DFT (r2SCAN) run on trigonal TaSnAlO6 (No. 163) finished: formation energy = -2.69 eV per atom
DFT (r2SCAN) run on monoclinic NaK5F6 (No. 12) finished: formation energy = -2.91 eV per atom
DFT (r2SCAN) run on orthorhombic Pd6Fe7 (No. 55) finished: formation energy = -0.05 eV per atom
DFT (r2SCAN) run on rhombohedral Pt4Nd3 (No. 148) finished: formation energy = -1.19 eV per atom